chalcopyrite CdGeP2 in I-42d
functional: r2SCAN+rVV10
energy of cohesion: 3.28 eV/atom

α-anhydrous beryllium sulfate, r2SCAN-optimized structure
functional: RPA
energy of cohesion: 4.59 eV/atom

gallium chloride (GaCl₃) in C2/m
functional: r2SCAN meta-GGA
energy of cohesion: 3.00 eV/atom
measured: GaCl3 (phase not stated): cohesive energy = 2.97 eV per atom (heats of formation)

CsCl-type AlIr
functional: r2SCAN meta-GGA
energy of cohesion: 6.39 eV/atom

SrZrO3 in Pnma
functional: r2SCAN meta-GGA
energy of cohesion: 6.78 eV/atom

spinel manganese thiochromite in Fd3̄m
functional: r2SCAN meta-GGA
energy of cohesion: 4.25 eV/atom

Ta₅Ge₃ in I4/mcm
functional: r2SCAN meta-GGA
energy of cohesion: 6.80 eV/atom

molybdenum boron carbide (Mo₂BC) in Cmcm
functional: r2SCAN+rVV10
energy of cohesion: 6.80 eV/atom